| Crystal | Symmetry | Case | Method | Computed band gap [eV] |
|---|---|---|---|---|
| Mo3S10Ti2 | No. 8 | - | HSE06+D3(BJ) | 0.00 |
| rhombohedral Ni3Se2 | - | (10-10) surface, 5.1 Å thick layer | PBEsol+DMFT | 0.00 |